{"formula": "(101) face of alpha-cristobalite SiO2 carrying 4.9 hydroxyls per square nanometre as single silanols", "case": "surface O atom (bonded to Si, and to Mo of the adsorbate; 0.4 Å below the adsorbate-free surface's top heavy atom) beside the adsorbed product of the step O-H* + Mo(NMe2)4 → O-Mo(NMe2)3* + HNMe2, θ = 0.61 nm⁻²", "xc": "r²SCAN+rVV10", "remark": "the product may have lower forms", "bond length O-Si [Å]": 1.60, "bond length O-Mo (to the adsorbate) [Å]": 1.92}